DFT results

r2SCAN on HSE06 geometries run on MgO, defect pair of substitutional Al on the Mg site and substitutional Ti on the Mg site, charge 0, spin 3/2, about C2v symmetry, nucleus: O with 6 Mg at 2.09 to 2.11 Å, 3.63 Å from the atom with the most spin, mean of 4 alike (remark: in a test radical the isotropic part was over 25% off the all-electron value) finished: isotropic ¹⁷O hyperfine coupling a = -5.66 MHz, axial ¹⁷O hyperfine coupling b (A∥ = a + 2b) = -0.32 MHz
r2SCAN on HSE06 geometries run on rutile (TiO2), defect pair of substitutional Mg on the Ti site and a H interstitial, charge 0, spin 1/2, about C1 symmetry, nucleus: O with 3 Ti at 1.93 to 1.99 Å, 2.72 Å from the atom with the most spin (remark: this charge is never the stable one; in a test radical the isotropic part was over 25% off the all-electron value) finished: isotropic ¹⁷O hyperfine coupling a = -9.64 MHz, axial ¹⁷O hyperfine coupling b (A∥ = a + 2b) = -6.90 MHz
r2SCAN on HSE06 geometries run on monoclinic ZrO2, defect pair of substitutional C on the O site and substitutional N on the O site, charge 0, spin 1/2, on the O site with 4 Zr at a mean 2.21 Å and the O site with 3 Zr at a mean 2.09 Å, about C1 symmetry, nucleus: O with 4 Zr at 2.12 to 2.28 Å, 3.4 Å from the atom with the most spin (remark: this charge is never the stable one; in a test radical the isotropic part was over 25% off the all-electron value) finished: isotropic ¹⁷O hyperfine coupling a = -9.24 MHz, axial ¹⁷O hyperfine coupling b (A∥ = a + 2b) = -2.41 MHz
PBEsol on HSE06 geometries run on rutile GeO2 (P4_2/mnm), substitutional Cr on the Ge site, charge +1, spin 1/2, about D2h symmetry, nucleus: O with 1 Cr at 1.88 Å and 2 Ge at 1.91 Å, 1.88 Å from the atom with the most spin, mean of 2 alike finished: isotropic ¹⁷O hyperfine coupling a = 1.93 MHz, axial ¹⁷O hyperfine coupling b (A∥ = a + 2b) = -1.25 MHz, quadrupole coupling eQVzz/h of ¹⁷O = 5.42 MHz, net spin on the atom (in its Voronoi cell) = -0.021 electrons
HSE06 hybrid DFT run on ordered Hf0.5Zr0.5O2 (Pc), defect pair of substitutional F on the O site and substitutional N on the O site, polar orthorhombic phase, Hf and Zr in alternate (001) planes, charge -1, spin 1/2, on the O site with 1 Hf and 2 Zr at a mean 2.11 Å and the O site with 2 Hf and 2 Zr at a mean 2.19 Å, about C1 symmetry, nucleus: O with 2 Hf at 2.13 to 2.18 Å and 2 Zr at 2.14 to 2.18 Å, 2.18 Å from the atom with the most spin finished: isotropic ¹⁷O hyperfine coupling a = -2.08 MHz, axial ¹⁷O hyperfine coupling b (A∥ = a + 2b) = -6.57 MHz, quadrupole coupling eQVzz/h of ¹⁷O = -0.79 MHz, field-gradient asymmetry η = 0.68, net spin on the atom (in its Voronoi cell) = 0.080 electrons, net p spin on the atom (in its PAW sphere) = 0.019 electrons
HSE06 hybrid DFT run on monoclinic HfO2, defect pair of substitutional W on the Hf site and a H interstitial, charge -1, spin 1, about C1 symmetry, nucleus: O with 2 Hf at 2.02 to 2.10 Å, 1 W at 2.04 Å and 1 H at 2.13 Å, 2.04 Å from the atom with the most spin finished: isotropic ¹⁷O hyperfine coupling a = 2.38 MHz, axial ¹⁷O hyperfine coupling b (A∥ = a + 2b) = -2.46 MHz, quadrupole coupling eQVzz/h of ¹⁷O = -3.02 MHz, field-gradient asymmetry η = 0.61, net spin on the atom (in its Voronoi cell) = 0.056 electrons, net s spin on the atom (in its PAW sphere) = -0.001 electrons
PBEsol on HSE06 geometries run on corundum (Al2O3), defect pair of substitutional Y on the Al site and a H interstitial, charge 0, spin 1/2, about C1 symmetry, nucleus: O with 3 Al at 1.83 to 1.96 Å, 1 H at 2.00 Å and 1 Y at 2.07 Å, 2.0 Å from the atom with the most spin (remark: this charge is never the stable one) finished: isotropic ¹⁷O hyperfine coupling a = -45.3 MHz, axial ¹⁷O hyperfine coupling b (A∥ = a + 2b) = -8.27 MHz, quadrupole coupling eQVzz/h of ¹⁷O = 3.20 MHz, net spin on the atom (in its Voronoi cell) = 0.049 electrons
r2SCAN on HSE06 geometries run on beta-Ga2O3 (C2/m), Sn on Ga's site next to a vacancy of Ga, charge 0, spin 1, on the Ga site with 4 O at a mean 1.84 Å and the Ga site with 4 O at a mean 1.84 Å, about C2h symmetry, nucleus: O with 4 Ga at 1.88 to 2.10 Å, 2.77 Å from the atom with the most spin, mean of 4 alike (remark: in a test radical the isotropic part was over 25% off the all-electron value) finished: isotropic ¹⁷O hyperfine coupling a = -2.33 MHz, axial ¹⁷O hyperfine coupling b (A∥ = a + 2b) = -2.79 MHz
PBEsol on HSE06 geometries run on cubic Y2O3 (Ia-3), Ca on Y's site next to F on O's site, charge +1, spin 1/2, on the Y site with 6 O at a mean 2.28 Å, about C1 symmetry, nucleus: O with 3 Y at 2.31 to 2.55 Å and 1 Ca at 2.48 Å, with the most spin finished: isotropic ¹⁷O hyperfine coupling a = -15.8 MHz, axial ¹⁷O hyperfine coupling b (A∥ = a + 2b) = -68.7 MHz, quadrupole coupling eQVzz/h of ¹⁷O = -8.36 MHz, net spin on the atom (in its Voronoi cell) = 0.481 electrons
r2SCAN on HSE06 geometries run on quartz (SiO2) (P3_221), defect pair of substitutional Ga on the Si site and substitutional Ga on the Si site, charge -1, spin 1/2, about C1 symmetry, nucleus: O with 1 Si at 1.59 Å and 1 Ga at 1.78 Å, 2.84 Å from the atom with the most spin (remark: in a test radical the isotropic part was over 25% off the all-electron value) finished: isotropic ¹⁷O hyperfine coupling a = -6.87 MHz, axial ¹⁷O hyperfine coupling b (A∥ = a + 2b) = -6.17 MHz
DD-PBE0 on HSE06 geometries run on InGaZnO4 (P2/m), oxygen divacancy, Ga and Zn ordered in rows, charge +1, spin 1/2, on the O site with 3 In and 1 Zn at a mean 2.12 Å and the O site with 3 In and 1 Zn at a mean 2.12 Å, about C2h symmetry, nucleus: O with 1 Ga at 1.94 Å and 3 In at 2.19 to 2.24 Å, 2.19 Å from the atom with the most spin, mean of 4 alike (remark: this charge is never the stable one) finished: isotropic ¹⁷O hyperfine coupling a = -20.6 MHz, axial ¹⁷O hyperfine coupling b (A∥ = a + 2b) = -2.58 MHz, quadrupole coupling eQVzz/h of ¹⁷O = -1.53 MHz, net spin on the atom (in its Voronoi cell) = 0.020 electrons
r2SCAN on HSE06 geometries run on ZnO, defect pair of substitutional Ag on the Zn site and a vacant Zn site, charge -2, spin 1/2, about Cs symmetry, nucleus: O with 3 Zn at 1.93 to 1.94 Å and 1 Ag at 2.39 Å, 2.39 Å from the atom with the most spin, mean of 2 alike (remark: in a test radical the isotropic part was over 25% off the all-electron value) finished: isotropic ¹⁷O hyperfine coupling a = -31.8 MHz, axial ¹⁷O hyperfine coupling b (A∥ = a + 2b) = -12.6 MHz
HSE06 hybrid DFT run on A-type La2O3, substitutional Ni on the La site, charge -1, spin 1, about C3v symmetry, nucleus: O with 5 La at 2.41 to 2.81 Å, 3.56 Å from the atom with the most spin, mean of 3 alike finished: isotropic ¹⁷O hyperfine coupling a = -0.44 MHz, axial ¹⁷O hyperfine coupling b (A∥ = a + 2b) = -0.45 MHz, quadrupole coupling eQVzz/h of ¹⁷O = 1.40 MHz, field-gradient asymmetry η = 0.15, net spin on the atom (in its Voronoi cell) = 0.003 electrons, net p spin on the atom (in its PAW sphere) = 0.002 electrons
r2SCAN on HSE06 geometries run on zircon (ZrSiO4), defect pair of a H interstitial and a H interstitial, charge -1, spin 1/2, about C1 symmetry, nucleus: O with 1 Si at 1.61 Å and 2 Zr at 2.18 to 2.27 Å, 2.27 Å from the atom with the most spin (remark: this charge is never the stable one; in a test radical the isotropic part was over 25% off the all-electron value) finished: isotropic ¹⁷O hyperfine coupling a = -0.06 MHz, axial ¹⁷O hyperfine coupling b (A∥ = a + 2b) = -1.77 MHz